DFT results

crystal  system  theory  remark  reaction energy of the ligand's uptake [eV]
ZrF4 (amorphous)  reaction Zr(CH3)* + F* + Al(CH3)3(g) → Zr(CH3)2* + AlF(CH3)2(g) at a top Zr atom (originally bonded to 6 F), 1.39 nm² cell  r2SCAN+rVV10  not checked against measurements; one site of one small amorphous model  0.27
F-covered monoclinic ZrO2(-111), 18.0 F atoms/nm²  reaction Zr(NMe2)* + F* + HNMe2(g) → Zr(NMe2)2* + HF(g) at a top Zr atom (originally bonded to already come out onto the surface, 6.4 Å from its site, and has 6 F), in a rebuilt form of the surface, 1.33 nm² cell  r2SCAN+rVV10  not checked against measurements; includes a rearrangement of the surface; the surface has many rebuilt forms, and lower ones may exist; the surface is metastable, as it has a lower form  0.94
CuCl2(001) facet  reaction CuI* + Cl* + HI(g) → CuI2* + HCl(g) at a top Cu atom (originally bonded to 4 Cl), 1.67 nm² cell  rev-vdW-DF2//r2SCAN+rVV10  not checked against measurements; a lower magnetic state may exist; its electronic state is in doubt  -1.43
a-HfO2 with 6.7 F/nm²  reaction Hf(NH3)* + NH3(g) → Hf(NH3)2* at a top Hf atom (originally bonded to 5 F and 1 O), 1.19 nm² cell  HSE06-D3(BJ)//r2SCAN+rVV10  not checked against measurements; a state may be metastable; one patch of a glass that a learned potential made; the surface is metastable, as it has a lower form  -0.77